First-principles data

Compound; Space group; Theory; Remark; Formation energy referenced to the P4/nmm phases of TaSiTe and ZrSiTe [meV/atom]
Zr3TaSi4Te4; I4mm; SCAN+rVV10; doubtful; 10.68
tetragonal Ta3ZrSi4Te4; I4mm, tetragonal; vdW-DF-C09; doubtful: it includes the strain energy of another functional's geometry; 7.879